1. MnAlGe, (001) film, about 12 Å thick: DFT-PBEsol vacuum work function 4.62 eV
2. rock-salt titanium(III) nitride (001) surface (No. 225), film thickness 8.5 Å: DFT-PBEsol vacuum work function 3.01 eV; vs experiment: TiN (Fm-3m): work function = 3.75 eV
3. InNiSbZn (11-20) surface (No. 156), film thickness 8.5 Å: DFT-PBE vacuum work function 4.40 eV
4. ZrGe (P63/mmc), (10-10) surface, 9.9 Å film: DFT-PBE vacuum work function 4.32 eV
5. AlAsGeSe (110) surface (No. 123), film thickness 8.2 Å: DFT-PBE vacuum work function 4.07 eV
6. HfTaSi4 (Pmma), (100) surface, 5.4 Å film: DFT (LDA) vacuum work function 4.74 eV
7. CuSn3O4 (Pmm2), sheet, 3 layers: PBE+D3+U (remark: doubtful) vacuum work function 4.72 eV
8. CoHfNiSi2 (100) surface (No. 119), film thickness 7.4 Å: DFT-PBE vacuum work function 4.44 eV
9. FeB-type hafnium monosilicide (010) surface, film thickness 7.6 Å: DFT (LDA) vacuum work function 3.89 eV
10. HfTiSbP (P63mc), (11-20) surface, 7.5 Å film: DFT-PBE vacuum work function 4.19 eV
11. rock-salt hafnium(III) nitride (001) surface, film thickness 18.0 Å: DFT (LDA) vacuum work function 2.65 eV; vs experiment: HfN (Fm-3m): work function = 3.7 eV
12. 1T-chromium ditelluride (No. 164), isolated sheet, number of layers: 4: optB88-vdW vacuum work function 5.32 eV
13. AgCd, (11-20)-cut slab, thickness of about 8 Å, with substitution of the outermost Ag by Cu: DFT-PBEsol vacuum work function 4.15 eV
14. CCr2NNb2 (110) surface (No. 99), film thickness 6.4 Å: DFT-PBE (remark: doubtful) vacuum work function 3.76 eV
15. dicopper antimonide (001) surface (No. 129), film thickness 6.1 Å: r2SCAN+SOC vacuum work function 4.85 eV
16. SnSTe (P3m1), sheet, 5 layers: r2SCAN+D3(BJ) (remark: doubtful) vacuum work function 5.72 eV
17. orthorhombic iron ditelluride (010) surface, film thickness 12.3 Å: DFT-PBEsol vacuum work function 4.80 eV
18. C3Nb2Ta2 (11-20) surface (No. 160), film thickness 7.8 Å: DFT-PBE vacuum work function 3.86 eV
19. Li3Mg2 (010) surface (No. 12), film thickness 9.6 Å: RPBE vacuum work function 3.20 eV
20. Al3Ru2, (001)-cut slab, around 7 Å in thickness: DFT (LDA) vacuum work function 3.63 eV
21. HfNb2 (P-3m1), (11-20) surface, 4.7 Å film: DFT-PBEsol vacuum work function 4.27 eV
22. Mo2Ti (010) surface (No. 11), film thickness 11.0 Å: DFT-PBE vacuum work function 4.08 eV
23. Al3Lu (0001) surface (No. 194), film thickness 6.9 Å: BLYP vacuum work function 3.12 eV
24. Si3C, (11-20) film, about 8 Å thick, with Sn for the outermost Si: DFT (r2SCAN) vacuum work function 4.17 eV